Computed values

Compound; Space group; Method; Result
Tc2Br3F3; P2/c; HSE; sizes of the largest moments within atomic spheres (Tc) 0.99 μB
antiferroelectric sodium cyanide; -; r²SCAN; calculated band gap 5.67 eV
Ru5Ir3; Pmm2; r²SCAN; "reflectance (450 nm) 72 %; reflectance (550 nm) 69 %; reflectance (633 nm) 67 %; reflectance (650 nm) 66 %"
La2ZnSnS5; Cmc21; r²SCAN; "elastic constant (C44) 26.0 GPa; elastic constant (C55) 52.6 GPa; elastic constant (C66) 31.8 GPa"
Sr3NF3; Pm-3m; r²SCAN; "electron density of states mass 0.44 m_e; effective density of conduction states at 300 K 7.4e+18 per cm³; distance to the next conduction band 0.57 eV; hole mass 0.71 m_e; hole density of states mass 1.7 m_e; effective density of valence states at 300 K 5.7e+19 per cm³"
CaY2S4; Pnma; r2SCAN + spin-orbit coupling; "valence spin splitting 0.00 meV; valence spin splitting coefficient α 0.00 eV Å; conduction spin splitting 0.00 meV; conduction spin splitting coefficient α 0.00 eV Å"
FrAg2AuS2; C2/m; HSE; "calculated least direct gap 3.04 eV; calculated band gap with spin-orbit coupling 2.49 eV; calculated least direct gap with spin-orbit coupling 2.92 eV"
Sc5O7; C2/m; r²SCAN; "wavelength (dip in reflectance) 580 nm; reflectance (dip in reflectance) 5 %"
MgGe(PO4)2; C2/m; r²SCAN; "mean Bader basin volume (Mg) 5.0 Å³; mean Bader basin volume (Ge) 5.9 Å³; mean Bader basin volume (P) 2.8 Å³; mean Bader basin volume (O) 13.6 Å³"
ordered Hf0.5Zr0.5P; P-3m1; r²SCAN; "interband ε2 (3 eV) 9.2; interband ε2 (5 eV) 9.6"
Ca2Au4ZnGa3; P-4m2; r²SCAN; "nearest neighbours (Au–Ga) 2.50 Å; nearest neighbours (Au–Zn) 2.61 Å; nearest neighbours (Ca–Au) 3.31 Å"
C3H12BN; R3m; r2SCAN+rVV10 shifted to the HSE06 gap; "refractive index at 589 nm (across c) 1.56; refractive index at 589 nm (along c) 1.55"
CsCaVS4; P21/m; r2SCAN+rVV10; "electron density of states mass 2.6 m_e; effective density of conduction states at 300 K 1e+20 per cm³; distance to the next conduction band 0.25 eV; hole mass 1.3 m_e; hole density of states mass 3.1 m_e; effective density of valence states at 300 K 1.4e+20 per cm³"
mercurous sulfate; P2/c; r2SCAN+rVV10; bulk modulus 49 GPa
CoRe2O8; P-3m1; r2SCAN+U+rVV10; "gap slope with pressure -53.9 meV/GPa; calculated gap slope with log volume 0.89 eV; calculated least direct gap slope with log volume 0.57 eV; log moment slope with log volume -0.01; hydrostatic bulk modulus 16.5 GPa"
Ti3MoAs4; P-3m1; r²SCAN; "mean Bader basin volume (Ti) 10.3 Å³; mean Bader basin volume (Mo) 15.4 Å³; mean Bader basin volume (As) 22.9 Å³"